DFT results

- Cs2ReClF6 in C2/m: HSE06 calculated Eg^dir 1.79 eV
- CaHf₇O₁₅ in P-1: r2SCAN calculated Eg^dir 4.60 eV, calculated energy gap including spin-orbit interaction 4.59 eV